rev-vdW-DF2 run on bare Al(111), ordered monolayer of the phosphonic acid C12H27O3P (R-PO(OH)2 → RPO3H* + ½ H2, R = dodecyl), 4.15 molecules per nm², 2 per cell (remark: not checked against measurements) finished: φ (uncoated substrate) = 4.25 eV
optB88-vdW on rev-vdW-DF2 geometries run on adsorbate-free Ni(111) surface, ordered monolayer of the phosphonic acid C6H7O3P (R-PO(OH)2 → RPO3H* + ½ H2, R = phenyl), coverage 3.21 molecules nm⁻², 1 per surface cell (remark: not checked against measurements; noisy by about 0.05 eV) finished: φ (uncoated substrate) = 5.39 eV